DFT results

* Ti<sub>2</sub>MnPd<sub>20</sub>C<sub>6</sub> (#225): GGA-PBE maximum local spin moment 3.910 Bohr magnetons
* Cd<sub>3</sub>Zn<sub>5</sub>S<sub>5</sub>Se<sub>3</sub> (#8), uniaxial [010] strain of +0.8%: GGA-PBE calculated band gap E<sub>g</sub> 1.11 eV